Calculated properties

formula, system, functional, remark, frozen-fragment dissociation energy for loss of neutral HfF [eV]
surface-fluorinated monoclinic HfO2(-111) (F areal density 18.3 nm⁻²), "recoil ejection of HfF from the surface, kick away from the surface along its normal, on HfF as a whole, 4 Hf-O and 4 Hf-F anchoring bonds, Hf 2.02 Å below the topmost atom, 1.31 nm² cell, 0 K", PBEsol on r2SCAN geometries, not checked against measurements, 19.66